crystal & system & functional & remark & activation barrier from the adsorbed reactant [eV] \\
\hline
reaction chd* → cyclo[CH2CHCHCHCHCH]* + H* on Ir(111) precovered with 1.9 (Cp) per nm² & 1.61 nm² cell, chd: 1,3-cyclohexadiene & rev-vdW-DF2 & this method missed its lab check on clean surfaces' barriers; the layer has a lower arrangement that the search missed & 0.61 \\
decomposition of surface-bound RuO$_3$ to surface-bound RuO$_2$ and O on Ru(0001) with 15.7 coadsorbed Si atoms per nm² & in-plane cell area 1.02 nm² & rev-vdW-DF2 & this method missed its lab check on clean surfaces' barriers; the surface itself rearranges; an adsorbed state may be short-lived; the barrier may be far too high, as the path may not begin at the reactant's lowest pose; the layer is metastable; only an estimate, as no saddle converged & 0.37 \\